At the r2SCANh level, monoclinic AlGaIn2SeTe3 (Cm) (remark: doubtful: it includes the strain energy of another functional's geometry) shows a mixing enthalpy with respect to Cm In2AlGaSe4 and Cm In2AlGaTe4 of -0.583 meV atom⁻¹.